DFT results

r2SCAN gives orthorhombic cesium nickel rhodium oxide Cs4Ni3RhO8 in Amm2 (remark: the magnetic order is undecided) a max. atomic moment of 1.22 μB, a saturation magnetic polarisation J_s of 0.00 T and an energy change from FM to the most stable non-FM ordering of 0.0 meV per magnetic atom.